First-principles data

## Ag₈Au(BC₄N₄)₇(CN)₄ [Cm]
r²SCAN results
bulk modulus: 11 GPa